Simulation summary

(2×1)-reconstructed Si(100) with each dimer atom capped by a single Cl compared with amorphous SiO2 bearing 4.1 OH/nm², initial uptake of Si2H6 with no inhibitor, precursor at 10 Pa | transition-state theory on ωB97M-V//r2SCAN+rVV10 (no better than guessing on published processes) (remark: r2SCAN+rVV10 missed its lab check on sticking probabilities; first steps on ideal surfaces, not a film's selectivity; one patch of a glass that a learned potential made; the limits are for a further step that takes 1 s or no time; the slab has a lower form; this approach missed its lab check on selectivity; uptake on Cl-terminated Si is rough) | lower bound on log10 of the ratio of the uptake rate on Cl-terminated Si to that on SiO2 at 400 °C -6.3 | lower bound on log10 of the ratio of the uptake rate on Cl-terminated Si to that on SiO2 at 500 °C -5.3 | lower bound on log10 of the ratio of the uptake rate on Cl-terminated Si to that on SiO2 at 600 °C -4.6 | upper-bound log10 relative uptake rate on Cl-passivated Si with respect to SiO2 at 400 °C 0.1 | upper-bound log10 relative uptake rate on Cl-passivated Si with respect to SiO2 at 500 °C 0.2 | upper-bound log10 relative uptake rate on Cl-passivated Si with respect to SiO2 at 600 °C 0.3